DFT results

When the Ta impurity in the coherent twin boundary (Σ3 [1-10](111) symmetric tilt) of FCC Rh (sitting substitutionally on Rh positions, solute excess counted as 3.2 solute atoms per nm²) is calculated with r2SCAN meta-GGA, the minimum Ta–Rh separation is 2.68 Å, the Bader charge on the tantalum solute is 1.61 e and the grain boundary expansion relative to the clean boundary, measured along the boundary normal is 0.05 Å.